When Ta3V2Si (No. 65) is calculated with PET-OMat-S (machine-learned potential), the energy of formation is -0.16 eV per atom.
We ran DFT-HSE06 on Co2Pt2Cu (Imm2) (remark: doubtful: it includes the strain energy of another functional's geometry) and found that its energy of formation is -0.20 eV per atom.
We ran DFT-r2SCAN on Nb2Ru (No. 139) and found that its energy of formation is -0.23 eV per atom.
When BaMg6Au4 (P-6m2) is calculated with DFT-PBEsol, the energy of formation is -0.55 eV per atom.